Computed values

[r²SCAN+rVV10] GaHfN₂F (space group P6̄m2, no. 187): calculated smallest direct gap = 2.072 eV